Simulation summary

compound; symmetry; functional; result
PtBaLi2Cl8; P-1; r²SCAN with spin–orbit coupling; "SOC-induced valence-band spin splitting 0.00 meV; spin-splitting coefficient αVB 0.00 eV Å; spin-orbit-induced spin splitting in the conduction band 0.00 meV; spin-splitting parameter α of the conduction band 0.00 eV Å"
Ba5Bi2OS; P4/mmm; r²SCAN with spin–orbit coupling; "SOC-induced valence-band spin splitting 0.00 meV; spin-splitting coefficient αVB 0.00 eV Å; spin-orbit-induced spin splitting in the conduction band 0.00 meV; spin-splitting parameter α of the conduction band 0.00 eV Å"
Hg3(SeO4)(TeO3)2; P21; r²SCAN with spin–orbit coupling; "SOC-induced valence-band spin splitting 18 meV; spin-splitting coefficient αVB 0.15 eV Å; spin-orbit-induced spin splitting in the conduction band 0.00 meV; spin-splitting parameter α of the conduction band 0.07 eV Å"
Rb2PtP2; Cmcm; r²SCAN with spin–orbit coupling; "SOC-induced valence-band spin splitting 0.00 meV; spin-splitting coefficient αVB 0.00 eV Å; spin-orbit-induced spin splitting in the conduction band 0.00 meV; spin-splitting parameter α of the conduction band 0.00 eV Å"
CdPbI2Br2; C2/m; r²SCAN with spin–orbit coupling; "SOC-induced valence-band spin splitting 0.00 meV; spin-splitting coefficient αVB 0.00 eV Å; spin-orbit-induced spin splitting in the conduction band 0.00 meV; spin-splitting parameter α of the conduction band 0.00 eV Å"
alpha-Se2Br2; -; r²SCAN with spin–orbit coupling; "SOC-induced valence-band spin splitting 12 meV; spin-orbit-induced spin splitting in the conduction band 32 meV; spin-splitting parameter α of the conduction band 0.23 eV Å"
ZnK3Cl5; I4/mcm; r²SCAN with spin–orbit coupling; "SOC-induced valence-band spin splitting 0.00 meV; spin-splitting coefficient αVB 0.00 eV Å; spin-orbit-induced spin splitting in the conduction band 0.00 meV; spin-splitting parameter α of the conduction band 0.00 eV Å"
CsH2AsO3S; Cm; r²SCAN with spin–orbit coupling; "SOC-induced valence-band spin splitting 9 meV; spin-splitting coefficient αVB 0.06 eV Å; spin-orbit-induced spin splitting in the conduction band 0.00 meV"
ScRbF4; Cmcm; r²SCAN with spin–orbit coupling; "SOC-induced valence-band spin splitting 0.00 meV; spin-splitting coefficient αVB 0.00 eV Å; spin-orbit-induced spin splitting in the conduction band 0.00 meV; spin-splitting parameter α of the conduction band 0.00 eV Å"
PbPdP2O7; Pnma; r²SCAN with spin–orbit coupling; "SOC-induced valence-band spin splitting 0.00 meV; spin-splitting coefficient αVB 0.00 eV Å; spin-orbit-induced spin splitting in the conduction band 0.00 meV; spin-splitting parameter α of the conduction band 0.00 eV Å"
Li3Mg2AuO6; C2/m; r²SCAN with spin–orbit coupling; "SOC-induced valence-band spin splitting 0.00 meV; spin-splitting coefficient αVB 0.00 eV Å; spin-orbit-induced spin splitting in the conduction band 0.00 meV; spin-splitting parameter α of the conduction band 0.00 eV Å"
InAcTe2; R-3m; r²SCAN with spin–orbit coupling; "SOC-induced valence-band spin splitting 0.00 meV; spin-splitting coefficient αVB 0.00 eV Å; spin-orbit-induced spin splitting in the conduction band 0.00 meV; spin-splitting parameter α of the conduction band 0.00 eV Å"